formula, space group, system, theory, result
NaLi3Ga4Te8, P-4, -, hybrid DFT (HSE06), calculated energy gap including spin-orbit interaction 2.20 eV; ρ 4.45 g/cm³; ΔE vs. competing phases 13 meV per atom
WMo₂N₆, "Pm, #6", -, DFT (r2SCAN), ρ 7.33 g/cm³; ΔE vs. competing phases 67 meV per atom; cohesive energy (E_coh) 5.71 eV per atom; total density of states (TDOS) at EF 0.05 per eV per atom
marcasite-type osmium diphosphide, -, reaction: uptake_O2, the RPA on a reaction (on r2SCAN's orbitals), RPA energy release (−ΔE) for the O₂ uptake reaction 5.18 eV per molecule
β-KBiSe₂, -, -, r2SCAN+rVV10, heat of formation -0.9 eV per atom
phosphorus pentasulfide (P₄S₁₀), "R3, #146", -, r2SCAN+rVV10, volume 30 Å3/atom
LaMg₂GaO₅, "P-1, #2", -, DFT (r2SCAN), heat of formation -2.9 eV per atom
Ti3WN6, P4/nmm, -, DFT (r2SCAN), net magnetization 0.0 μB/atom
Mn2VTe5, C2/m, -, r2SCAN+rVV10, "maximum local moment m_max 3.95 μB; saturation magnetization 0.51 T; absolute spin polarisation at the Fermi level 85 %; lowest energy among non-FM spin configurations, referenced to FM 25 meV per magnetic atom"